[DFT-r2SCAN] one added water molecule (whole or as two hydroxyls) in amorphous In-Zn oxide (In:Zn = 5:1), mean over sites beside voids, Fermi level at the conduction band minimum, against water vapour (remark: a learned potential made the glass; not checked against measurements, and a related check on crystals missed; without dispersion): formation energy (charge 0, as two hydroxyls) = -1.43 eV, formation energy (charge 0, as a whole molecule) = -0.76 eV
[DFT-HSE06] interstitial H2 in amorphous Ga-Zn-O (Ga:Zn = 1:1), EF at the conduction band minimum, H2 gas reservoir, average for sites adjoining voids (remark: a learned potential made the glass; not checked against measurements): formation energy (charge 0, where H2 stays whole) = 0.23 eV
[optB88-vdW//rev-vdW-DF2] adsorbed Rh(PF3)2 on Rh(211) (remark: the same calculation in rev-vdW-DF2 missed its lab check; some starts fell apart, so it may be short-lived): formation energy (against Rh(s), HF(g), PH3(g) and H2(g)) = -6.24 eV
[r2SCAN+rVV10//rev-vdW-DF2] SiBr2Cl on Si-terminated NbSi2(10-12) (remark: the same calculation in rev-vdW-DF2 missed its lab check; some starts fell apart, so it may be short-lived): formation energy (against HCl(g), SiH4(g), HBr(g) and H2(g)) = -3.44 eV
[HISS] O interstitial in amorphous InGaZnO4 (cooling rate 270 K/ps), at a site where it rests at charge 0 as a peroxide ion, with O bonded to Zn at 1.91 Å, Ga at 2.05 Å, and O bonded to Ga at 1.98 Å, Zn at 1.99 Å, Fermi level at the conduction band minimum, against ½O2 (remark: a learned potential made the glass; not checked against measurements, and a related check on crystals missed; one site in one model): formation energy (charge 0) = 0.90 eV, formation energy (charge -2) = -2.40 eV
[optB88-vdW//rev-vdW-DF2] CH3CH2C(ads) on IrSi(011) (b < a < c setting) with outermost Si layer (remark: the same calculation in rev-vdW-DF2 missed its lab check): formation energy (against CH4(g) and H2(g)) = 2.65 eV
[DFT-r2SCAN] H interstitial near the amorphous Al2O3/amorphous InGaZnO4 interface, on the a-InGaZnO4 side, 4.5 Å from interface 1, bonds: 1 O at charge +1, 1 Ga at charge -1, Fermi level at the valence band maximum of a-InGaZnO4, chemical potential from H2 molecules (remark: one site in one model; its depth differs with its charge; not checked against measurements): formation energy (charge +1) = -2.31 eV
[RPBE//rev-vdW-DF2] adsorbed CH3NC on Mo(321) (remark: the same calculation in rev-vdW-DF2 missed its lab check): formation energy (against CH4(g), NH3(g) and H2(g)) = 2.14 eV